DFT results

La₂TiScO₆ (#123) by PET-OMat-S (machine-learned potential) -> lowest q = 0 optical phonon frequency ν_opt (minus sign if imaginary) -116.1 cm^-1
ordered In₀.₇₅Ga₀.₂₅N (#160) by PET-OMat-S (machine-learned potential) -> lowest q = 0 optical phonon frequency ν_opt (minus sign if imaginary) 62.75 cm^-1
CaZrO3 (P4mm), on the lattice of PbZrO3 by SevenNet-0 (machine-learned potential) -> lowest q = 0 optical phonon frequency ν_opt (minus sign if imaginary) 79.80 cm^-1
In₂GaN₃ (#164), +2.25% biaxial strain in the (10-10) plane, other dimensions held by LDA -> lowest q = 0 optical phonon frequency ν_opt (minus sign if imaginary) -103.5 cm^-1
WMo2Si6 (C222), +2% uniaxial strain along [100] by PBE -> lowest q = 0 optical phonon frequency ν_opt (minus sign if imaginary) 164.2 cm^-1
PdFe2 (Immm) by EAM (force field) (remark: doubtful: it relaxed to a cell whose proportions differ from the given one's by over 8%) -> lowest q = 0 optical phonon frequency ν_opt (minus sign if imaginary) 182.1 cm^-1
Ta₂NbN₃ (#174) by SevenNet-0 (machine-learned potential) -> lowest q = 0 optical phonon frequency ν_opt (minus sign if imaginary) 94.86 cm^-1
wurtzite AlP (P63mc), at 0.5 GPa by PBE+D3 -> lowest q = 0 optical phonon frequency ν_opt (minus sign if imaginary) 100.7 cm^-1, average ε∞ 8.153; vs observed: AlP (sphalerite, F-43m) at ambient pressure: electronic permittivity 7.5 (derived from refractive index measurements)
AuCu₃Sn₄ (#12) by PET-MAD-S 1.6 (machine-learned potential) -> lowest q = 0 optical phonon frequency ν_opt (minus sign if imaginary) 47.91 cm^-1
CuZn₄ (#12) by MACE-MPA-0 (machine-learned potential) -> lowest q = 0 optical phonon frequency ν_opt (minus sign if imaginary) 65.76 cm^-1
Ta₂CS (#166) by PBEsol -> lowest q = 0 optical phonon frequency ν_opt (minus sign if imaginary) 155.7 cm^-1
NbSiC₂ (#186) by MACE-MPA-0 (machine-learned potential) -> lowest q = 0 optical phonon frequency ν_opt (minus sign if imaginary) 74.30 cm^-1